KPoRbSe4 in Cm by r²SCAN+rVV10 → Se 4p PDOS per atom integrated over occupied states 4.5, centre of gravity of the occupied Se 4p states with respect to the top of the valence band -2.56 eV
Mg2O8Ti3 in P6_3mc by r2SCAN → Ti 3d PDOS per atom integrated over occupied states 1.9, centre of gravity of the occupied Ti 3d states with respect to the top of the valence band -3.00 eV, O 2p PDOS per atom integrated over occupied states 5.0, centre of gravity of the occupied O 2p states with respect to the top of the valence band -2.08 eV
Au4Ge2La3 in C2/m by r2SCAN → La 5d PDOS per atom integrated over occupied states 2.0, centroid of the occupied La 5d PDOS (E_F = 0) -2.76 eV, La 4f PDOS per atom integrated over occupied states 0.2, centroid of the occupied La 4f PDOS (E_F = 0) -1.91 eV, Au 5d PDOS per atom integrated over occupied states 9.6, centroid of the occupied Au 5d PDOS (E_F = 0) -4.90 eV
AlMg in I4_1/a by r2SCAN → Al 3p PDOS per atom integrated over occupied states 3.0, centroid of the occupied Al 3p PDOS (E_F = 0) -2.99 eV